DFT results

According to SCAN, a neutral Mg vacancy (6-fold site) in Mg2Pd3O8 (space group P63mc) (26-atom cell) (remark: doubtful: the moment doesn't fit the electron count, so bands are partly filled on this k-mesh) has a calculated largest energy gap near the Fermi level of 1.234 eV and a calculated HOMO-LUMO energy gap ΔEHL of 0.000 eV. At the DFT (PBEsol) level, N substituting for O (site 3 of 3) in Ta2O5 (space group Cmmm) (under +0.8% of biaxial strain in the (001) plane, 5% N) shows a total spin magnetic moment of the cell of 1 Bohr magnetons and a maximum spin magnetic moment on a single atom of 0.501 Bohr magnetons. At the DFT (PBEsol) level, a P substitutional on C (P_C) (next to 1 Si and 3 Ti) in TiSiC2 (space group R3m, rhombohedral) (substituted fraction x = 1/14) shows a substitutional energy of 0.7 eV. At the DFT-LDA level, a neutral Fe vacancy in NaFeAs (space group P4/nmm) (24-atom cell, from the pure elements) shows a formation energy of 0.7 eV. At the DFT (PBEsol) level, a Ga substitutional on Si (Ga_Si) (next to 4 Si) in Si3C (space group P-4m2, tetragonal) ((001)-oriented, in-plane biaxial strain of +1.2%, 1 of 24 sites doped) shows an a-axis length of 3.454 Å, a lattice parameter c of 5.006 Å, a mean dopant–neighbour distance over the 4 closest atoms of 2.333 Å and a relative variation of the volume per atom of 0.893 %. At the optB88-vdW level, a neutral Ga antisite on the In site (Ga_In) in ordered In0.5Ga0.5P (space group P3m1, trigonal) (36-atom simulation cell, with respect to the elemental phases) shows a formation energy of -0.5 eV. At the AM05 level, Sc substituting for Hf in HfTi3Si4 (space group Pm) (1 in 4) shows an electronic DOS in a window of about ±0.4 eV centered on the Fermi energy of 0.395 states/eV per atom. In the lab, TiN (Fm-3m) shows a work function of 4.7 eV. At the DFT (PBE) level, the δ-TiN (001) surface (slab thickness = 14.7 Å) shows a work function of 2.6 eV. According to HSE03, the GeSc2Te4 (100) surface (space group I-4m2, tetragonal) (slab thickness = 8.9 Å) has a CBM depth below vacuum of 4.0 eV. According to DFT (PBEsol), the Mg6SeTe5 (10-10) surface (space group P-3m1, trigonal) (slab thickness = 3.6 Å) has a CBM depth below vacuum of 4.1 eV. According to DFT (PBE), the Ti2MnCo (110) surface (space group P4/mmm, tetragonal) (slab thickness = 6.2 Å) (remark: doubtful) has an electronic DOS in a window of about ±0.2 eV centered on the Fermi energy of 1.266 states/eV per atom. At the DFT (PBEsol) level, CsRbMg2Br3I3 (space group P-6m2, hexagonal) shows a cell volume per atom of 36 A^3/atom.